DFT results

Ti3Fe2Pd, (110)-cut slab, about 8 Å thick (on the ordered crystal's own axes), with Co for the outermost Fe
functional: DFT (PBEsol)
WF: 4.22 eV

BaCuPS4 in I-4, tetragonal
functional: DFT (PBEsol)
volume: 25.2 A^3/atom

MnFe3Co2SnSi in P-4m2, tetragonal
functional: r2SCAN meta-GGA
electronic density of states near the Fermi level (within about 0.4 eV): 0.722 states/eV per atom
spin polarization near E_F: -8.49 %
largest on-site spin moment: 2.905 μ_B

BaCoTe2O8 (1 0 0) surface in C2/m, monoclinic, 4.2 Å film
functional: HISS
magnetic moment: 0.25 μ_B/atom